Calculated properties

[LAK on r2SCAN geometries] amorphous InGaZnO_x (In/Ga/Zn molar ratio 3/1/2), O atom (neighbours Zn at 1.95 Å (which has 3 O), In at 2.17 Å (6 O), In at 2.20 Å (6 O), In at 2.23 Å (6 O); 2.58 Å from the defect) at interstitial H (charge 0; as H on metal; nearest metals Zn at 1.7 Å, Zn at 1.8 Å, Zn at 3.0 Å, In at 3.6 Å and In at 3.7 Å) (remark: a learned potential made the glass; the structure isn't a minimum in HSE06; this form is never the stable one in HSE06): ¹⁷O a_iso = -22.9 MHz, principal ¹⁷O HFCC (smallest in magnitude) = -5.0 MHz, intermediate-magnitude principal value of the ¹⁷O hyperfine tensor = -5.3 MHz, ¹⁷O HFC tensor principal value of greatest magnitude = -58.4 MHz
[PBEsol] Ti3AlC (Pm-3m), r2SCAN structure (remark: the lattice has imaginary phonons at 295 K in one or more functionals): G/A (ballistic) across (001) = 0.484 ×10¹⁵ S/m², G/A (ballistic) across (110) = 0.448 ×10¹⁵ S/m², G/A (ballistic) across (111) = 0.447 ×10¹⁵ S/m²
[RPBE//rev-vdW-DF2] the reaction MoO2Cl2* → MoO2Cl* + Cl* on Mo(110) precovered with 6.2 O per nm², 1.12 nm² cell (remark: the layer rearranges into a higher form than its reference, and a lower one may exist; no saddle, and the path may rise further; the top lies below the separated reactants or products): E_max of the proposed path vs. gas-phase reactant = -1.80 eV
[LDA] wurtzite AlN alloyed with In at 4.17% of the cation sites, stress-free, single Al₄₆In₂N₄₈ special quasirandom structure, lowest-barrier path found without constraints for polarization reversal in 48 formula units (remark: not checked against measurements): switching barrier Eb = 91.3 meV per formula unit
[rev-vdW-DF2] CH₃NCCH₂ adsorbed on the Si-terminated CoSi₂(111) surface (remark: this method missed its lab check): adsorption energy (negative values indicate binding) = -2.37 eV, energy of formation from CH₄(g), NH₃(g) and H₂(g) = 2.74 eV
[PBEsol] rock-salt MgO with 4 Be for Mg in 16 formula units, one quasi-random cell, (111) film at -2% biaxial strain, space group P1, pseudocubic axes a ≤ b ≤ c, single domain at 0 K and fixed strain (remark: not checked against measurements; for one orientation of the dopants; r2SCAN+rVV10 missed a lab check of how strain shifts anatase's soft mode; r2SCAN+rVV10 misses the rise in permittivity seen in real (Be,Mg)O films): induced polarization along the film normal at E = 1 MV/cm (softer bias polarity) = 0.86 μC cm⁻², energy-storage density W at 1 MV/cm normal to the film in the softer sense = 0.43 J/cm³
[r2SCAN] glassy InGaZnO₄, Zn atom (bonded to 4 O at 1.92 to 2.02 Å), melt-quench model no. 7, without defects (remark: such values missed their lab check; a learned potential made the glass; the sign means little, as η is near 1): QCC C_Q for Zn-67 = -25.7 MHz, EFG asymmetry parameter η = 0.96
[r2SCAN+rVV10] a free-standing (210) film of 16 cation layers cut from rock salt (Fm-3m) MgO, 2×1 cell, with 4 H2O taken up on each face per 39 Å² cell (remark: not checked against measurements): surface stress along the 8.37 Å cell edge (tensile positive) = 0.27 N/m, surface stress component perpendicular to the 8.37 Å axis (positive in tension) = 0.18 N/m, magnitude of the shear component of the surface stress along the 8.37 Å axis = 0.02 N/m
[HISS] O vacancy near the amorphous HfO₂/amorphous InGaZn₄O₇ interface, mixed In/Zn coordination (1 In, 3 Zn), 5.5 Å inside a-InGaZn₄O₇ from interface 1, EF at the top of the a-InGaZn₄O₇ valence band, μ set by molecular O₂ (remark: one site in one model; not checked against measurements): formation energy for a defect charge of 0 = 4.17 eV
[r2SCAN] a-In-Ga-O (cation ratio In:Ga = 3:1), O atom (bonded to 4 In; 3.04 Å from the defect) at an O vacancy holding one H (charge -1; as H on metal; the missing O was bonded to 4 In; nearest metals Ga at 1.6 Å, In at 2.2 Å, In at 2.3 Å, In at 2.6 Å and In at 3.7 Å) (remark: not checked against measurements; a learned potential made the glass; it may ionize in a larger cell; metals trap two of the electrons, and in HSE06 such forms are almost never as stable as charge +1; without the cell's charged background, about 0.2 eV higher per unit of positive charge; with the core hole its sign may differ): initial-state O 1s core-level shift (CLS) from the mean O binding energy in the defect-free film = 0.63 eV, defect-induced initial-state shift in the O 1s binding energy of the same atom = 0.11 eV
[r2SCAN+rVV10] Ir(111)-(2×2) with 0.25 ML of O in fcc sites, C atom (bonded to H and 2 O) of intact adsorbed HCOOH, adsorbed at a surface density of 0.98 × 10¹⁴ per cm²: length of the C–H bond = 1.09 Å, shortest C–O bond = 1.23 Å, max. C-O bond distance = 1.29 Å, perpendicular height above the outermost heavy atom of the adsorbate-free substrate = 2.0 Å
[PBEsol on rescaled r2SCAN geometries] TiSi2 (Fddd), free-standing 1.24 nm thick (111) film, with a the shortest axis and c the longest, 20 atomic layers, both faces Si-terminated and cut 0.28 Å above the next Si layer, 300 K, current along [1-10] (remark: not checked against measurements; partly reconstructed from the ideal cut): ballistic conductance per unit width G/W = 7.27 G₀/nm, Sharvin conductance per unit area = 0.456 ×10¹⁵ S/m², ratio of ballistic conductance per cross-sectional area to that of the bulk = 0.731, conductivity ratio σ/σ_bulk assuming equal, constant relaxation times = 0.382
[rev-vdW-DF2] β-Si₃N₄(0001) functionalized with NH₂ at 6.0/nm² and NH at 6.0/nm², band of the N-H stretch of NH bonded to two Si (the lower in wavenumber of 2 such; one mode per cell) at the reacting site after the step N-H* + Hf(OMe)4 → N-Hf(OMe)3* + MeOH, cell area 1.5 nm² (remark: the product may have lower forms): mean length of the bonds involved in the stretch = 1.025 Å
[LC-ωPBE-D3(BJ)/SMD//B3LYP-D4] hydrolytic Si–N scission by liquid H2O in a Si(NHSiH₃)(NH₂)₂-NH₂ cluster representing silicon nitride, neat H₂O, associative path, 3 added explicit H₂O (remark: this method missed its lab check; the change with temperature is unreliable; ωB97M-V's Si-N barriers are far below those from measured etch rates): log10(k_Eyring/s⁻¹) per bond at 80 °C in pure water = 0.4, log10(k_Eyring/s⁻¹) per bond at 160 °C in pure water = 1.2
[r2SCAN] wurtzite GaN alloyed with Nd at 25% of the cation sites, no applied stress, one SQS realization with cell contents Ga₃₆Nd₁₂N₄₈, uniformly poled (one domain) (remark: the same calculation in r2SCAN+rVV10 missed its lab check): d33 = 7.5 pm/V, d31 = -3.9 pm/V, d15 = -6.5 pm/V, piezoelectric strain coefficient d33,f of a laterally clamped film, along c = 4.26 pm/V
[LAK + Boltzmann transport with a constant mean free path] fcc La (Fm-3m), r2SCAN structure (remark: the same calculation in r2SCAN missed its lab check; the structure isn't fully relaxed; the lattice has imaginary phonons at 295 K in one or more functionals): ordinary Hall effect (OHE) coefficient at 295 K (weak field, negative for electrons) = -0.091 ×10⁻¹⁰ m³/C
[r2SCAN+rVV10] SiH₂Cl₂ on fluorinated wurtzite ZnO(101̄0) with 11.9 F/nm², undissociated, 0.75 molecules/nm² (remark: the surface is metastable, as it has a lower form; at best metastable, as a reacted form is lower in r2SCAN+rVV10): deformation energy of the surface = 0.08 eV, ΔE_def of the adsorbate = 0.01 eV, adsorbate-surface interaction energy relative to the deformed fragments = -0.64 eV, nonlocal dispersion component of E_ads = -0.31 eV, ΔZPE_ads = 0.02 eV, maximum harmonic frequency of the adsorbate = 2298 1/cm
[RPBE + dilute-defect thermodynamics] Cu3Al (Pmmn), 0.2 at.% excess Al, with the a axis shorter than b (remark: the same calculation in r2SCAN missed its lab check on diffusion in compounds): effective diffusion activation energy along [100] at 300 °C, Al vacancy mechanism, sum of formation and migration energies = 2.31 eV, effective diffusion activation energy along [100] at 300 °C, Cu vacancy mechanism, sum of formation and migration energies = 1.55 eV, apparent a-axis diffusion activation energy at 300 °C, Cu antisite–vacancy complex mechanism, formation plus migration = 2.71 eV, Q_eff (E_f + Em) for diffusion via Cu interstitials, ∥ a, 300 °C = 2.97 eV
[RPBE//r2SCAN+rVV10] initially bare W(110), after adsorbing 1.2 H per nm², reaction H(g) → H(surface), 0.85 nm² cell (remark: r2SCAN+rVV10 missed its lab check): coverage-averaged reaction energy, 0 → this coverage = -2.89 eV
[HSE06-D3(BJ)//r2SCAN+rVV10] amorphous HfO₂ with 6.7 OH/nm², reaction O-H* + Ru(tmm)(CO)3 → O-Ru(CO)3(tmm·H)* (Ru(tmm)(CO)3 = tricarbonyl(trimethylenemethane)ruthenium) at a full inhibitor layer of trimethoxy(propyl)silane (bound by Si(nPr)(OMe)3 + H* → SiC5H13O2* + CH4O; 2.5 per nm²), less one molecule per cell,, 1.19 nm² supercell (remark: not checked against measurements; one patch of a glass that a learned potential made; other bonds change too): E(adsorbed products) − E(separated reactants) = -0.89 eV
[ωB97M-V//r2SCAN+rVV10] amorphous SiO₂ with 4.1 OH/nm², reaction [C2H2N3]* + Ru(EtCp)2 → EtCp* + [C2H2N3]Ru(EtCp) (Ru(EtCp)2 = bis(ethylcyclopentadienyl)ruthenium) at a full inhibitor layer of 1,2,4-triazole (bound by triazole + OH* → C2H2N3* + H2O; 3.4 per nm²), less one molecule per cell,, 1.45 nm² supercell (remark: not checked against measurements; one patch of a glass that a learned potential made; the by-product is still bonded; the slab has a lower form): energy of the byproduct-bound intermediate relative to the separated reactants = 1.39 eV
[DD-PBE0 on r2SCAN+rVV10 geometries] perovskite LaYO₃: calculated electronic band gap = 6.80 eV
[DD-r2SCAN] wurtzite GaN (P63mc), K on Ga's site, in its lowest form at each charge (remark: not checked against measurements): lowest eigenvalue of the elastic dipole tensor in charge state -2, with the Fermi level at the VBM (positive for lattice expansion) = 19.8 eV, middle principal elastic dipole moment at charge -2, Fermi level at VBM (sign convention: positive expands the crystal) = 19.8 eV, highest principal component of the elastic dipole tensor, P_max (charge state -2, Fermi level at the valence band maximum, positive for expansion of the host) = 21.6 eV
[scalar-relativistic r2SCAN] isolated neutral Na–Hf atom pair, state: lowest found, ratio: interaction energy / unscreened nuclear repulsion energy (remark: not checked against measurements; lacks spin-orbit coupling, which matters here): screening function at an interatomic distance of 1.5 Å = 0.00170, screening function at an interatomic distance of 1.6 Å = 0.00125, screening function at an interatomic distance of 1.8 Å = 0.000701, screening function at an interatomic distance of 2 Å = 0.000401, screening function at an interatomic distance of 2.2 Å = 0.000216, screening function at an interatomic distance of 2.4 Å = 9.91e-05